First-principles data

formula  space group  system  functional  remark  result
reaction Co(iPr-amd)2* → Co(CH3CH(CH2)NC(CH3)NCH(CH3)CH3)(iPr-amd)* + H* on Co/Si-terminated CoSi(100) precovered with 5.1 Cl per nm²  -  1.56 nm² cell, iPr-amd: N,N'-diisopropylacetamidinate  harmonic transition-state theory on optB88-vdW//rev-vdW-DF2  the same calculation in rev-vdW-DF2 missed its lab check on clean surfaces' barriers; includes a transfer of charge that depends on the cell, and is probably overstated; the surface itself rearranges; the layer rearranges into a higher form than its reference, and a lower one may exist; may be too fast, as any rise to the separated fragments isn't counted  log10 k_f(200 °C) in s⁻¹ -7.5; log10 k_f(300 °C) in s⁻¹ -4.9; log10 k_f(400 °C) in s⁻¹ -3.1
hydrogenated silicon-rich silicon nitride (SRN, a-SiN:H, H atomic fraction 13%) represented by Si52N56H16  -  reaction Si-H + H2 → Si-H + H2 of one molecule with one Si-H bond, at one 1.46 Å bond picked as typical, with the attacked Si bonded to 1 H, 2 N and 1 Si, and the leaving H to 1 Si  r2SCAN on r2SCAN+rVV10 geometries  barely checked against measurements; the glass is a bond-switching model; other bonds change too; probably about 0.2 eV too low, to judge by coupled cluster on molecules  E(TS) − E(free molecule) − E(empty glass) 2.78 eV; activation energy relative to the molecule's lowest-energy state next to the bond 2.62 eV
Y-doped, O-deficient tetragonal ZrO2 (P42/nmc) with Y on 12.5% of cation sites and compensating vacancies on 3.12% of O sites  -  clamped to the polar phase's (001) plane at -2% biaxial strain, in its own lowest orientation, one quasi-random Zr28Y4O62 cell  r2SCAN+rVV10  not checked against measurements  calculated band gap E_g (counting any defect levels) 4.38 eV
Nb4N3  I4/mmm  Cr on Nb's site, the lowest of the inequivalent sites, rich limits set by the pure elements or spontaneous vacancies, ignoring other compounds  optB86b-vdW on r2SCAN geometries  not checked against measurements  solution energy of Cr under Nb-rich conditions, relative to bulk Cr 1.50 eV; solution energy of Cr under N-rich conditions, relative to bulk Cr -0.51 eV